Calculated properties

Formula; Case; Method; Remark; Lowest non-acoustic phonon frequency at the gamma point (46-atom cell, LO-TO splitting omitted) [cm-1]; Highest Γ-point optical phonon frequency (46-atom cell, without LO-TO splitting) [cm-1]
TiO2:Al (rutile, 4 Al_Ti + 2 V_O in 16 f.u.); minimum-energy configuration among those examined, no residual stress, sp. gr. C2/m; DFT (PBEsol); not checked against measurements; 109; 878